We ran PBEsol on Sc substituting for Hf in a sheet of HfZrS2Te2 (1 in 6) and found that its work function is 5.2 eV.
We ran r2SCAN on Cu substituting for Ta in M-YTaO4 in C2/c (12.5% Cu) (remark: doubtful: the cell's symmetry or starting geometry may have kept it from a lower structure) and found that its calculated energy gap between occupied and unoccupied states is 0.094 eV.
When a (100) slab of Ti2Ga5 in P4/mbm (13.6 Å film) is calculated with r2SCAN, the avg. NN distance rNN is 2.657 angstrom, the geometric slab thickness excluding atomic radii is 12.67 angstrom and the minimum nearest-neighbour distance is 2.470 angstrom.
When a (110) slab of Au2CuSn4 in C2/m (3.9 Å film) is calculated with PBEsol, the surface energy per unit area is 0.7 J/m^2.
We ran r2SCAN on V(P)⁰ (site 2 of 4) in ordered InP0.5As0.5 in Cm (32-atom cell, from the pure elements) and found that its E_f is 2.7 eV.
When Ta(W)⁰ in Ta5W in Cmmm (24-atom cell, Ta-rich) is calculated with HSE06 (remark: doubtful: it includes the strain energy of another functional's geometry), the E_f is 0.0 eV.
When the (010) surface of Ca3PdNi in P21/m (6.2 Å film) is calculated with r2SCAN, the work function is 2.8 eV.
We ran SCAN+rVV10 on P(Te) (site 3 of 3) in Sc5SiTe5 in P-1 (1 in 15) (remark: doubtful: it includes the strain energy of another functional's geometry) and found that its energy of substitution is 0.1 eV.
When CsIrS2 in P63/mmc is calculated with MS1, the calculated smallest direct gap is 1.647 eV.
When Cd(Ag) in CaMgAgGa in F-43m (1 in 8) is calculated with optPBE-vdW (remark: doubtful: it includes the strain energy of another functional's geometry), the energy of substitution is 0.0 eV.
We ran AK13 on Zn3Mo2O9 in P2_1/m and found that its calculated widest gap in the density of states around EF is 2.924 eV and its calculated energy gap between occupied and unoccupied states is 2.924 eV.
When a neutral Zn-on-Ta antisite (site 2 of 2) in Ta4Ir5Zn in P4/mmm (40-atom cell) is calculated with r²SCAN+SOC, the average DOS within approximately ±0.4 eV of the Fermi level is 0.619 states/eV per atom.
We ran PBEsol on I(Se) in TiSn3S6Se2 in C2 (1 in 4) and found that its energy of substitution is -0.5 eV.
We ran HSE06 on a (110) slab of Rh2CoSe6 in C2/m (3.6 Å film) (remark: doubtful: it includes the strain energy of another functional's geometry) and found that its surface energy per unit area is 0.8 J/m^2.
When V(Ga)⁰ in MgPd2Ga in Fm-3m (32-atom cell, from the pure elements) is calculated with PBEsol, the E_f is 2.3 eV.
When CuZn2P2O8 in P-1 is calculated with BEEF-vdW, the mh* (harmonic average over directions) is 2.700 m_e and the maximum spin magnetic moment on a single atom is 0.617 μ_B.
We ran PET-OMat-S+D3(BJ) (machine-learned potential) on V(Zn)⁰ (next to 3 S and 1 Te) in Zn3S2Te in Imm2 (30-atom cell, from the pure elements) and found that its E_f is 2.7 eV.
We ran HSE06 on I substituting for Te (6-fold site) in Nb3Te4 in P63/m (1 in 16) and found that its energy of substitution is 0.8 eV.
When Pt3Ge2 in Cmcm is calculated with HSE06, the average DOS within approximately ±0.4 eV of the Fermi level is 0.304 states/eV per atom.
We ran SOGGA on GdPd2Ga3 in P6/mmm and found that its heat of formation is -0.8 eV per atom.
When a (001) slab of NbIr2 in I4_1/amd (6.0 Å film) is calculated with r2SCAN, the average DOS within approximately ±0.2 eV of the Fermi level is 1.039 states/eV per atom.
When HfLiAu3Hg in Cm is calculated with r2SCAN, the average DOS within approximately ±0.4 eV of the Fermi level is 0.349 states/eV per atom, the isotropic shear modulus μ (Hill approximation) is 24.47 GPa, the VRH-averaged elastic modulus E is 66.96 GPa, the largest normal-mode wavenumber at the simulation cell's Brillouin-zone center is 381.3 1/cm, the polycrystalline Poisson's ratio ν (Hill average) is 0.368 and the longitudinal wave velocity of the polycrystalline aggregate is 2.823 km/s.
When Pb(Sb) in Ni3Sb in Pm-3n (1 in 8) is calculated with HSE06, the average DOS within approximately ±0.4 eV of the Fermi level is 0.591 states/eV per atom.
When V(C)⁰ (site 1 of 2) in Lu4B3C4 in P2/m (44-atom cell, from the pure elements) is calculated with OFR2 (remark: doubtful: it includes the strain energy of another functional's geometry), the E_f is 1.2 eV.
We ran LDA on a (110) slab of Fe2PtAu (about 8 Å thick, with Ag for the outermost Au) and found that its total magnetic moment per atom is 1.5 μ_B/atom.
When BaRuTeO6 in P312 is calculated with r²SCAN+rVV10, the cell volume per atom is 15 Å³ per atom.
We ran MACE-MPA-0 (machine-learned potential) on Ni3PdCu2Sn2 in Pn-3m and found that its largest normal-mode wavenumber at the simulation cell's Brillouin-zone center is 225.7 1/cm.
When V(O)⁰ (site 3 of 3) in KH3Cu2P2O8F2 in C2/m (36-atom cell, from the pure elements) is calculated with r²SCAN+D3(BJ)-ATM, the E_f is 4.1 eV.
We ran HSE06 on a (100) slab of In5GaP6 in C2 (6.2 Å film) and found that its calculated smallest direct gap is 1.348 eV.
When WCu5PtNi in I4mm is calculated with MACE-MPA-0 (machine-learned potential), the heat of formation is 0.2 eV per atom.
We ran r2SCAN on a (100) slab of Co3Al2B2 in Cmmm (4.4 Å film) and found that its total magnetic moment per atom is 0.6 μ_B/atom.
When the (100) surface of PdAgF4 in C2/m (3.6 Å film) is calculated with PBEsol, the work function is 6.3 eV.